Calculated properties

| formula | space group | case | method | remark | lowest resonant phonon-scattering frequency, sharp or broad, from the scattering phase shifts [THz] |
|---|---|---|---|---|---|
| beta-Ga2O3 | C2/m | interstitial N, neutral, 1 unpaired electron | r2SCAN + T-matrix | not checked against measurements; leaves out scattering by the defect's spin or reorientation | 3.9 |